Computed values

- Mn2RuAl3 in P4/mmm: DFT (r2SCAN) calculated band gap 0.0 eV